Computed values

Formula & Space group & Theory & Result \\
\hline
CaHOF & R3m & r2SCAN+D4 & lowest zone-centre optic mode frequency (negative when imaginary) 246.3 1/cm; mean clamped-ion dielectric constant 2.182; orientationally averaged refractive index in the long-wavelength limit 1.477; birefringence n∥ − n⊥ relative to the optic axis -0.054 \\
CuHf3N4 & Pm-3m & HSE12s & density of states within about 0.2 eV of the Fermi energy 0.245 states/eV per atom; VRH shear modulus G 153.9 GPa; aggregate Young's modulus Y (VRH) 388.0 GPa; C11 486.5 GPa; C12 161.8 GPa; C44 148.6 GPa \\
MgSc2HfO6 & R-3 & PBEsol & orientationally averaged refractive index in the long-wavelength limit 2.039; birefringence n∥ − n⊥ relative to the optic axis -0.349 \\
TaRu5Si4 & P4/mmm & rMS-RPBEl & enthalpy of formation -0.64 eV atom⁻¹ \\